Sulfur at the bromine position (S$_{Br}$) in Al$_{2}$Se$_{2}$ClBr (Pmm2, no. 25) (at a (001) biaxial strain of -1.2% (ordered structure's axes), site fraction 1/4) was studied in r²SCAN+D3(BJ) (remark: doubtful: it includes the strain energy of another functional's geometry), where its substitutional energy equals 1.46 eV.